Relaxed structures from a DFT study of an O vacancy near the interface of orthorhombic HfO2(100) on amorphous SiO2

They can include metastable forms and reference structures, such as a clean host or a free molecule. Learned potentials proposed many of the starting structures, and made any amorphous part.

A periodic cell (Hf50O173Si37, charge +1, net moment 1 μB), relaxed in HSE06:
260
Lattice="11.2608 0 0 0.0512 11.2991 0 0 0 25.829" pbc="T T T"
O 9.641 7.966 0.011
O 11.16 10.223 0.041
O 6.715 1.071 0.158
O 2.868 6.01 0.153
O 4.937 7.645 0.21
O 9.27 1.901 0.299
O 0.334 6.756 0.324
O 7.237 8.84 0.268
O 4.862 4.133 0.444
O 2.442 10.914 0.388
Hf 2.405 1.829 0.942
Hf 9.077 4.105 0.948
Hf 1.085 4.949 0.945
Hf 3.543 9.282 1.067
Hf 11.251 8.567 1.18
Hf 4.616 5.878 1.269
Hf 6.805 10.676 1.259
Hf 10.423 0.603 1.433
Hf 5.883 2.779 1.362
Hf 8.193 7.369 1.397
O 4.223 1.591 1.797
O 8.756 10.7 1.763
O 10.867 3.692 1.853
O 6.55 6.174 1.881
O 1.853 8.419 1.895
O 7.676 3.311 2.429
O 2.018 3.382 2.443
O 5.316 10.05 2.408
O 0.942 1.084 2.459
O 9.889 7.894 2.549
O 8.856 5.58 2.573
O 4.157 7.87 2.631
O 6.468 1.003 2.733
O 3.233 5.555 2.659
O 10.998 10.18 2.671
O 0.73 6.107 2.944
O 7.481 8.628 2.989
O 3.018 10.674 3.035
O 9.772 1.611 3.122
O 5.302 3.96 3.059
Hf 4.592 0.499 3.595
Hf 0.267 2.825 3.605
Hf 7.029 5.078 3.633
Hf 2.423 7.282 3.59
Hf 9.24 9.648 3.697
Hf 5.632 8.548 3.949
Hf 7.924 1.796 4.017
Hf 3.425 4.039 4.005
Hf 10.27 6.264 3.997
Hf 1.259 10.83 3.971
O 3.489 1.945 4.481
O 10.311 4.21 4.527
O 5.809 6.491 4.483
O 1.258 8.739 4.497
O 8.079 11.044 4.548
O 0.515 1.275 5.035
O 9.538 8.057 5.038
O 5.051 10.309 5.028
O 7.281 3.544 5.063
O 2.745 5.791 5.109
O 1.677 3.521 5.22
O 8.439 5.788 5.186
O 3.928 8.043 5.23
O 10.67 10.327 5.242
O 6.165 1.283 5.322
O 4.652 4.233 5.729
O 0.174 6.492 5.722
O 6.923 8.784 5.675
O 2.446 11.028 5.731
O 9.133 2.009 5.767
Hf 0.096 8.577 6.219
Hf 2.301 1.776 6.266
Hf 9.08 4.061 6.263
Hf 4.551 6.31 6.251
Hf 6.83 10.837 6.262
Hf 8.073 7.369 6.548
Hf 10.327 0.613 6.596
Hf 5.833 2.859 6.647
Hf 1.366 5.096 6.64
Hf 3.639 9.623 6.592
O 6.397 6.177 7.096
O 1.924 8.494 7.122
O 4.119 1.717 7.199
O 10.899 3.941 7.179
O 8.638 10.781 7.201
O 0.826 1.124 7.612
O 9.864 7.918 7.611
O 7.618 3.418 7.713
O 3.148 5.629 7.681
O 5.397 10.194 7.658
O 8.75 5.653 7.802
O 4.27 7.931 7.827
O 11.028 10.139 7.766
O 1.991 3.359 7.918
O 6.512 1.142 7.966
O 0.774 6.226 8.337
O 7.502 8.488 8.296
O 9.734 1.7 8.438
O 5.252 3.926 8.424
O 3.066 10.764 8.372
Hf 9.245 9.587 8.774
Hf 4.732 0.612 8.934
Hf 0.186 2.854 8.927
Hf 6.922 5.201 8.88
Hf 2.501 7.391 8.851
Hf 1.22 10.779 9.127
Hf 10.184 6.344 9.155
Hf 7.896 1.976 9.301
Hf 3.425 4.009 9.326
Hf 5.681 8.666 9.259
O 1.194 8.739 9.634
O 5.686 6.58 9.664
O 10.273 4.308 9.811
O 3.555 1.933 9.991
O 0.582 1.197 10.142
O 2.731 5.794 10.233
O 9.581 8.089 10.191
O 10.566 10.346 10.276
O 5.095 10.411 10.277
O 7.267 3.696 10.397
O 8.383 5.929 10.366
O 3.86 8.148 10.489
O 6.261 1.367 10.603
O 1.609 3.507 10.595
O 7.03 8.966 10.865
O 4.649 4.278 11.042
O 11.273 6.525 10.995
O 9.121 2.184 11.098
O 2.227 10.816 11.106
Hf 4.448 6.373 11.406
Hf 0.107 8.621 11.394
Hf 2.186 1.557 11.498
Hf 9.01 4.253 11.478
Hf 10.097 0.469 11.63
Hf 6.604 10.873 11.717
Hf 1.251 5.249 11.835
Hf 8.209 7.538 11.783
Hf 5.902 3.025 12.098
O 6.371 6.379 12.115
O 1.794 8.202 12.259
Hf 3.312 9.455 12.281
O 8.457 11.051 12.253
O 10.827 3.972 12.485
O 0.354 1.498 12.653
O 3.02 5.81 12.805
O 9.857 8.164 12.839
O 3.463 1.025 12.944
O 8.761 5.8 12.943
O 10.949 10.29 12.891
O 6.063 1.242 13.127
O 4.6 7.741 13.108
O 5.121 10.353 13.118
O 1.923 3.322 13.243
O 7.447 3.811 13.194
Si 0.319 2.907 13.425
O 7.25 8.325 13.447
Si 6.089 7.253 13.519
O 4.561 3.419 13.57
Si 4.749 0.523 13.799
O 0.819 5.829 13.752
Si 10.307 9.252 13.982
Si 7.803 5.167 14.113
O 2.683 9.857 14.133
Si 2.292 6.125 14.297
Si 3.188 3.528 14.372
O 6.485 6.051 14.569
O 0.31 8.694 14.791
O 11.004 2.723 14.866
O 9.17 9.602 15.075
O 2.927 4.907 15.155
O 2.552 7.446 15.157
Si 1.875 8.921 15.153
O 4.726 0.686 15.415
O 2.84 2.366 15.445
O 8.678 4.995 15.448
O 0.366 0.323 15.954
Si 11.018 1.791 16.187
Si 4.061 1.85 16.368
O 9.473 7.364 16.401
O 5.007 3.173 16.516
O 9.462 1.599 16.569
Si 9.174 8.951 16.584
Si 9.376 5.782 16.696
O 1.794 9.536 16.663
O 10.77 5.032 17.034
Si 0.563 10.48 17.12
O 0.543 2.647 17.303
O 7.445 3.098 17.273
O 10.415 9.68 17.345
O 7.752 9.158 17.379
Si 5.992 3.606 17.724
Si 8.643 2.196 17.824
O 3.631 1.419 17.868
Si 11.035 3.828 18.101
O 6.05 5.178 18.122
O 8.584 5.583 18.069
O 0.84 0 18.476
O 8.016 0.976 18.655
O 9.677 3.121 18.667
Si 7.047 8.922 18.853
O 5.52 2.773 19.02
Si 7.296 5.823 18.976
O 5.435 9.064 19.146
Si 4.221 1.871 19.33
O 0.662 4.326 19.323
O 7.284 7.392 19.259
O 1.265 6.893 19.665
Si 8.412 0.099 19.946
O 7.771 9.949 19.866
Si 0.323 10.932 19.943
O 0.531 9.354 20.047
O 10.038 11.262 20.031
O 4.691 0.562 20.119
O 3.268 2.677 20.377
O 7.437 5.076 20.392
Si 1.153 5.434 20.354
O 3.065 8.723 20.388
Si 1.533 8.225 20.547
Si 4.67 8.79 20.572
O 2.619 5.109 20.912
O 0.991 0.45 21.117
O 7.965 0.903 21.246
O 5.065 4.36 21.202
O 5.178 7.442 21.317
Si 3.552 3.916 21.416
O 0.171 5.516 21.642
Si 4.678 0.19 21.697
Si 6.569 4.629 21.674
O 5.054 9.922 21.67
O 1.054 7.934 22.072
O 7.218 3.277 22.246
O 3.256 0.443 22.36
Si 7.226 1.683 22.408
Si 1.685 0.662 22.54
O 5.736 1.08 22.529
O 6.487 5.783 22.811
Si 0.44 6.616 22.803
Si 5.454 7.031 22.859
O 3.354 3.677 23.012
O 1.382 2.131 23.147
O 4.078 6.702 23.627
O 10.345 6.751 23.664
O 6.164 8.228 23.717
O 1.231 10.882 23.651
O 8.076 1.413 23.765
O 1.602 6.216 23.837
Si 2.506 2.843 24.112
Si 2.813 6.95 24.633
O 3.312 1.739 24.951
Si 10.141 6.422 25.248
O 2.643 8.473 25.151
Si 5.869 8.679 25.217
Si 1.142 11.064 25.233
Si 7.902 1.917 25.258
O 1.871 3.564 25.483
O 10.633 4.774 25.509
O 7.41 3.411 25.63
O 5.199 10.098 25.622
O 0.586 1.227 25.766
O 8.6 5.877 25.805

A periodic cell (Hf50O173Si37), relaxed in HSE06:
260
Lattice="11.2608 0 0 0.0512 11.2991 0 0 0 25.829" pbc="T T T"
O 9.646 7.972 0.014
O 11.166 10.221 0.041
O 6.714 1.076 0.153
O 2.875 6.01 0.159
O 4.939 7.642 0.22
O 9.273 1.908 0.294
O 0.342 6.765 0.325
O 7.239 8.846 0.267
O 4.869 4.147 0.426
O 2.446 10.918 0.388
Hf 2.398 1.835 0.948
Hf 9.077 4.115 0.953
Hf 1.091 4.959 0.96
Hf 3.546 9.293 1.088
Hf 11.252 8.572 1.193
Hf 4.618 5.875 1.289
Hf 6.806 10.684 1.263
Hf 10.422 0.609 1.435
Hf 5.879 2.792 1.357
Hf 8.194 7.378 1.403
O 4.221 1.604 1.79
O 10.867 3.699 1.848
O 8.756 10.709 1.756
O 6.554 6.188 1.88
O 1.853 8.428 1.897
O 7.67 3.321 2.42
O 2.013 3.39 2.436
O 5.313 10.054 2.403
O 0.941 1.09 2.45
O 8.855 5.59 2.574
O 4.152 7.877 2.643
O 9.885 7.903 2.555
O 6.462 1.013 2.725
O 3.21 5.564 2.656
O 10.993 10.19 2.673
O 0.72 6.119 2.943
O 5.292 3.998 3.033
O 7.478 8.641 2.986
O 3.017 10.681 3.024
O 9.768 1.622 3.112
Hf 4.592 0.509 3.601
Hf 0.261 2.836 3.61
Hf 7.032 5.093 3.641
Hf 2.416 7.294 3.609
Hf 9.238 9.657 3.71
Hf 7.921 1.805 4.017
Hf 3.421 4.055 4.012
Hf 10.266 6.275 4.013
Hf 5.633 8.555 3.962
Hf 1.26 10.833 3.977
O 3.49 1.963 4.466
O 10.305 4.222 4.519
O 5.806 6.5 4.48
O 1.25 8.749 4.502
O 8.073 11.055 4.537
O 0.513 1.282 5.019
O 7.276 3.553 5.046
O 9.532 8.072 5.045
O 5.048 10.316 5.02
O 2.741 5.801 5.109
O 1.673 3.532 5.213
O 8.436 5.804 5.197
O 3.927 8.049 5.239
O 10.672 10.337 5.248
O 6.159 1.292 5.309
O 4.656 4.248 5.718
O 0.174 6.508 5.721
O 6.924 8.794 5.679
O 2.456 11.043 5.715
O 9.13 2.02 5.753
Hf 2.297 1.788 6.265
Hf 9.065 4.069 6.278
Hf 4.553 6.318 6.265
Hf 0.072 8.595 6.252
Hf 6.823 10.851 6.272
Hf 10.32 0.627 6.602
Hf 1.355 5.108 6.647
Hf 8.082 7.394 6.582
Hf 3.632 9.635 6.602
Hf 5.834 2.865 6.653
O 6.397 6.203 7.105
O 1.911 8.516 7.127
O 4.112 1.731 7.188
O 10.893 3.954 7.165
O 8.635 10.795 7.183
O 0.827 1.132 7.584
O 9.86 7.928 7.625
O 5.388 10.201 7.643
O 7.603 3.429 7.69
O 3.14 5.639 7.675
O 8.745 5.662 7.812
O 4.262 7.941 7.836
O 10.998 10.167 7.792
O 6.5 1.149 7.947
O 1.982 3.372 7.909
O 0.765 6.234 8.336
O 7.502 8.525 8.32
O 9.738 1.726 8.42
O 5.237 3.938 8.414
O 3.062 10.775 8.359
Hf 4.729 0.624 8.935
Hf 0.181 2.865 8.925
Hf 6.921 5.186 8.886
Hf 2.497 7.394 8.858
Hf 9.194 9.696 8.854
Hf 1.216 10.778 9.128
Hf 10.169 6.387 9.163
Hf 7.905 1.895 9.34
Hf 3.415 4.009 9.329
Hf 5.684 8.671 9.27
O 1.203 8.731 9.639
O 5.681 6.574 9.668
O 10.273 4.321 9.812
O 3.525 1.941 9.971
O 0.612 1.208 10.096
O 2.722 5.801 10.232
O 9.56 8.125 10.208
O 5.098 10.415 10.249
O 10.625 10.334 10.31
O 7.266 3.693 10.393
O 8.379 5.942 10.369
O 3.861 8.151 10.501
O 6.184 1.419 10.586
O 1.598 3.519 10.595
O 6.976 8.921 10.929
O 4.635 4.28 11.034
O 11.263 6.536 10.994
O 9.093 2.193 11.13
O 2.24 10.81 11.097
Hf 4.447 6.372 11.408
Hf 0.118 8.63 11.409
Hf 2.163 1.546 11.487
Hf 9.004 4.256 11.469
Hf 9.968 0.422 11.631
Hf 6.684 10.908 11.639
Hf 1.234 5.251 11.828
Hf 8.206 7.531 11.811
Hf 5.896 3.034 12.082
O 6.364 6.335 12.131
O 1.809 8.204 12.268
Hf 3.334 9.461 12.267
O 10.816 3.978 12.486
O 8.44 11.007 12.471
O 0.302 1.486 12.596
O 3.01 5.792 12.8
O 3.465 1.015 12.927
O 9.868 8.15 12.857
O 10.962 10.278 12.89
O 8.758 5.784 12.952
O 6.076 1.251 13.094
O 4.605 7.714 13.125
O 5.145 10.35 13.061
O 1.902 3.288 13.235
O 7.455 3.787 13.199
Si 0.293 2.876 13.392
Si 6.085 7.204 13.538
O 7.27 8.248 13.509
O 4.546 3.414 13.56
Si 4.772 0.51 13.75
O 0.807 5.832 13.748
Si 10.315 9.254 13.982
Si 7.799 5.139 14.114
O 2.711 9.846 14.137
Si 2.284 6.113 14.288
Si 3.17 3.509 14.354
O 6.466 5.991 14.586
O 11.001 2.69 14.847
O 0.318 8.704 14.804
O 2.901 4.883 15.146
Si 1.891 8.912 15.145
O 9.185 9.598 15.09
O 2.55 7.428 15.159
O 4.749 0.678 15.375
O 2.845 2.348 15.44
O 8.684 4.982 15.451
O 0.379 0.306 15.956
Si 11.026 1.773 16.174
Si 4.083 1.83 16.335
O 9.483 7.353 16.413
O 5.025 3.157 16.501
O 9.474 1.576 16.573
Si 9.192 8.943 16.587
Si 9.382 5.77 16.692
O 1.816 9.523 16.664
O 10.777 5.021 17.034
Si 0.582 10.462 17.117
O 0.547 2.637 17.291
O 7.459 3.085 17.271
O 7.77 9.152 17.389
O 10.433 9.665 17.358
Si 6.003 3.593 17.709
O 3.659 1.398 17.844
Si 8.654 2.179 17.821
Si 11.042 3.814 18.094
O 6.06 5.165 18.113
O 8.595 5.57 18.072
O 0.91 11.285 18.475
O 8.019 0.966 18.659
O 9.687 3.104 18.666
Si 7.058 8.912 18.855
O 5.531 2.765 19.009
Si 7.304 5.811 18.969
O 5.446 9.057 19.15
Si 4.231 1.859 19.308
O 0.661 4.316 19.323
O 7.287 7.38 19.256
O 1.267 6.884 19.665
Si 8.42 0.089 19.947
O 7.778 9.938 19.875
Si 0.333 10.924 19.939
O 10.047 11.253 20.023
O 4.696 0.554 20.109
O 0.538 9.346 20.052
O 3.276 2.668 20.355
O 7.439 5.069 20.39
Si 1.155 5.423 20.353
O 3.072 8.71 20.384
Si 1.539 8.215 20.547
Si 4.678 8.784 20.574
O 2.625 5.096 20.9
O 0.992 0.444 21.118
O 5.069 4.347 21.198
O 7.979 0.892 21.251
O 5.186 7.44 21.323
Si 3.555 3.901 21.405
O 0.181 5.508 21.647
Si 4.679 0.19 21.689
Si 6.571 4.623 21.671
O 5.053 9.92 21.669
O 1.062 7.926 22.071
O 7.226 3.271 22.238
O 3.258 0.447 22.35
Si 7.233 1.677 22.407
Si 1.686 0.662 22.542
O 5.74 1.079 22.517
O 6.489 5.775 22.808
Si 0.449 6.611 22.81
Si 5.457 7.026 22.867
O 3.35 3.664 23
O 1.378 2.132 23.142
O 4.082 6.695 23.629
O 10.353 6.753 23.666
O 6.166 8.222 23.725
O 1.238 10.88 23.652
O 8.077 1.412 23.765
O 1.613 6.215 23.84
Si 2.5 2.844 24.113
Si 2.821 6.953 24.644
O 3.305 1.738 24.946
O 2.654 8.476 25.152
Si 5.867 8.677 25.227
Si 1.147 11.064 25.236
Si 7.904 1.922 25.259
Si 10.147 6.428 25.255
O 1.87 3.571 25.48
O 10.637 4.784 25.513
O 7.413 3.418 25.62
O 5.198 10.098 25.622
O 0.584 1.228 25.759
O 8.602 5.885 25.805

A periodic cell (Hf50O173Si37, charge -1, net moment 1 μB), relaxed in HSE06:
260
Lattice="11.2608 0 0 0.0512 11.2991 0 0 0 25.829" pbc="T T T"
O 9.649 7.972 0.021
O 11.173 10.212 0.04
O 6.713 1.077 0.148
O 2.883 6.008 0.161
O 4.943 7.634 0.229
O 9.275 1.908 0.292
O 0.352 6.773 0.326
O 7.241 8.848 0.269
O 4.873 4.154 0.413
O 2.45 10.919 0.392
Hf 2.392 1.835 0.959
Hf 9.078 4.12 0.961
Hf 1.099 4.969 0.986
Hf 3.549 9.299 1.112
Hf 11.25 8.572 1.208
Hf 4.619 5.867 1.31
Hf 6.803 10.687 1.271
Hf 10.42 0.608 1.439
Hf 5.873 2.799 1.355
Hf 8.192 7.38 1.412
O 4.218 1.612 1.79
O 10.868 3.699 1.848
O 8.752 10.713 1.754
O 6.557 6.19 1.88
O 1.855 8.432 1.899
O 0.939 1.088 2.447
O 7.662 3.325 2.414
O 2.008 3.386 2.436
O 5.31 10.053 2.41
O 3.179 5.565 2.648
O 8.855 5.591 2.573
O 9.879 7.906 2.564
O 6.456 1.015 2.717
O 4.149 7.873 2.653
O 10.986 10.192 2.674
O 0.709 6.126 2.939
O 5.279 4.026 3.012
O 7.472 8.645 2.987
O 3.015 10.682 3.021
O 9.762 1.623 3.104
Hf 4.594 0.513 3.613
Hf 0.254 2.835 3.62
Hf 7.034 5.098 3.65
Hf 2.41 7.302 3.629
Hf 9.233 9.659 3.723
Hf 7.915 1.806 4.02
Hf 3.412 4.061 4.018
Hf 10.261 6.278 4.03
Hf 5.632 8.558 3.981
Hf 1.257 10.83 3.986
O 3.485 1.968 4.461
O 10.302 4.222 4.513
O 5.805 6.505 4.476
O 1.239 8.756 4.504
O 8.057 11.055 4.539
O 0.506 1.28 5.015
O 7.264 3.551 5.034
O 5.035 10.318 5.029
O 2.736 5.803 5.104
O 9.522 8.077 5.052
O 1.668 3.534 5.208
O 8.436 5.797 5.198
O 3.919 8.048 5.24
O 10.656 10.342 5.245
O 6.138 1.295 5.289
O 9.12 2.015 5.737
O 4.645 4.247 5.709
O 0.175 6.518 5.716
O 6.915 8.8 5.692
O 2.451 11.046 5.71
Hf 2.294 1.79 6.273
Hf 9.055 4.061 6.292
Hf 4.552 6.319 6.276
Hf 0.041 8.611 6.284
Hf 6.806 10.865 6.283
Hf 10.311 0.624 6.616
Hf 1.346 5.116 6.65
Hf 8.08 7.392 6.605
Hf 3.613 9.633 6.618
Hf 5.824 2.863 6.662
O 10.895 3.963 7.148
O 6.394 6.176 7.092
O 1.898 8.517 7.125
O 4.1 1.722 7.197
O 8.608 10.815 7.201
O 0.823 1.136 7.577
O 9.862 7.912 7.628
O 7.586 3.432 7.673
O 3.135 5.638 7.666
O 5.373 10.199 7.66
O 8.747 5.647 7.815
O 4.261 7.939 7.833
O 10.96 10.189 7.792
O 6.478 1.165 7.91
O 1.977 3.375 7.902
O 0.761 6.227 8.336
O 7.489 8.432 8.332
O 9.731 1.786 8.374
O 5.224 3.94 8.407
O 3.042 10.766 8.357
Hf 0.173 2.875 8.916
Hf 6.921 5.174 8.885
Hf 2.498 7.385 8.859
Hf 4.739 0.592 8.956
Hf 9.047 9.771 8.951
Hf 1.179 10.765 9.119
Hf 10.157 6.419 9.162
Hf 3.411 3.991 9.328
Hf 5.69 8.697 9.286
Hf 7.915 1.821 9.352
O 1.205 8.715 9.63
O 5.683 6.565 9.666
O 10.286 4.331 9.814
O 3.514 1.927 9.957
O 0.578 1.209 10.083
O 2.72 5.784 10.224
O 9.537 8.134 10.23
O 10.652 10.295 10.331
O 4.953 10.393 10.346
O 7.259 3.674 10.39
O 8.377 5.934 10.367
O 3.853 8.122 10.488
O 6.16 1.405 10.57
O 1.595 3.508 10.594
O 4.63 4.263 11.031
O 11.266 6.541 10.989
O 6.951 8.887 10.963
O 9.084 2.2 11.139
O 2.201 10.812 11.088
Hf 4.459 6.359 11.396
Hf 0.128 8.63 11.413
Hf 2.152 1.532 11.471
Hf 9.005 4.245 11.452
Hf 9.962 0.418 11.601
Hf 6.678 10.889 11.604
Hf 1.23 5.246 11.812
Hf 8.217 7.515 11.822
Hf 5.902 3.026 12.072
O 6.373 6.304 12.136
Hf 3.369 9.485 12.198
O 1.835 8.226 12.257
O 8.438 10.979 12.438
O 10.816 3.979 12.488
O 0.305 1.487 12.59
O 3.009 5.785 12.784
O 3.473 1.007 12.904
O 9.881 8.139 12.873
O 10.965 10.282 12.893
O 8.766 5.769 12.954
O 6.079 1.248 13.079
O 4.618 7.699 13.11
O 5.161 10.338 13.074
O 1.902 3.293 13.235
O 7.457 3.771 13.207
Si 0.295 2.874 13.384
Si 6.089 7.181 13.536
O 7.283 8.214 13.532
O 4.551 3.415 13.562
Si 4.777 0.502 13.733
O 0.809 5.848 13.736
Si 10.327 9.259 13.978
Si 7.8 5.125 14.108
O 2.737 9.863 14.1
Si 3.171 3.523 14.341
Si 2.289 6.126 14.266
O 6.464 5.968 14.592
O 11.011 2.692 14.847
O 0.335 8.725 14.81
O 2.902 4.898 15.135
O 2.564 7.441 15.135
Si 1.92 8.932 15.104
O 9.2 9.603 15.096
O 4.752 0.69 15.363
O 2.848 2.367 15.439
O 8.688 4.98 15.452
O 0.39 0.311 15.959
Si 11.035 1.776 16.17
Si 4.09 1.841 16.319
O 9.498 7.352 16.419
O 5.034 3.166 16.498
O 9.482 1.578 16.578
Si 9.218 8.943 16.586
O 1.855 9.538 16.635
Si 9.388 5.769 16.685
O 10.782 5.019 17.036
Si 0.614 10.456 17.104
O 0.551 2.635 17.298
O 7.467 3.092 17.274
O 7.799 9.157 17.401
O 10.466 9.656 17.358
Si 6.01 3.6 17.705
O 3.67 1.41 17.834
Si 8.66 2.182 17.821
Si 11.046 3.814 18.096
O 6.068 5.173 18.114
O 8.604 5.572 18.071
O 0.948 11.267 18.473
O 8.018 0.973 18.662
O 9.692 3.105 18.672
Si 7.078 8.916 18.859
O 5.537 2.776 19.009
Si 7.314 5.814 18.967
O 5.464 9.058 19.152
Si 4.237 1.867 19.298
O 0.661 4.319 19.328
O 7.303 7.383 19.263
O 1.274 6.885 19.669
Si 8.434 0.096 19.945
O 7.792 9.944 19.883
Si 0.35 10.925 19.931
O 10.063 11.264 19.993
O 4.701 0.559 20.099
O 0.542 9.346 20.065
O 3.284 2.671 20.352
O 7.443 5.072 20.388
Si 1.16 5.425 20.358
O 3.082 8.709 20.38
Si 1.548 8.216 20.552
Si 4.688 8.786 20.574
O 2.631 5.095 20.9
O 0.994 0.445 21.119
O 5.073 4.348 21.206
O 8.006 0.895 21.256
O 5.196 7.445 21.328
Si 3.559 3.899 21.41
Si 4.683 0.197 21.68
Si 6.577 4.626 21.672
O 0.189 5.512 21.653
O 5.057 9.928 21.664
O 1.074 7.925 22.076
O 7.237 3.273 22.231
O 3.263 0.457 22.34
Si 7.247 1.68 22.406
Si 1.69 0.665 22.545
O 5.752 1.083 22.501
O 6.498 5.78 22.806
Si 0.46 6.612 22.82
Si 5.463 7.029 22.874
O 3.349 3.661 23.002
O 1.378 2.136 23.141
O 4.087 6.691 23.628
O 10.363 6.758 23.672
O 6.165 8.226 23.733
O 1.25 10.881 23.653
O 8.081 1.415 23.767
O 1.626 6.216 23.842
Si 2.497 2.847 24.124
Si 2.832 6.955 24.654
O 3.301 1.736 24.946
O 2.667 8.479 25.152
Si 5.865 8.674 25.24
Si 1.151 11.06 25.241
Si 7.905 1.924 25.265
Si 10.154 6.431 25.265
O 1.869 3.574 25.486
O 10.643 4.792 25.522
O 7.416 3.421 25.616
O 5.197 10.096 25.629
O 0.583 1.224 25.754
O 8.605 5.888 25.805
